Computed values

Q: What does r²SCAN+D3(BJ) give for the point defect F_O in SnZrBa2O6 (I4/mmm, No. 139) (on 1 of 18 sublattice sites) (remark: doubtful)?
A: The net spin magnetization integrated over the cell is 1 μ_B and the largest atomic spin magnetic moment is 0.180 μ_B.

Task: estimate the HSE06 hybrid DFT result for AlGaIn2P2As2 (C2, No. 5).
Answer: calculated bandgap 1.76 eV